With the Wannier-Mott model (on r2SCAN's masses and permittivity), we obtain for wurtz-kesterite SnZnLi₂S₄ a radius of the exciton by the Wannier-Mott model of 9.4 Å and a binding energy of the exciton by the Wannier-Mott model of 0.165 eV.
Calculations on Zn₂HgS₃ (Cmc2₁, orthorhombic) with the Wannier-Mott model (on r2SCAN's masses and permittivity) yield a radius of the exciton by the Wannier-Mott model of 30.0 Å and a binding energy of the exciton by the Wannier-Mott model of 0.038 eV.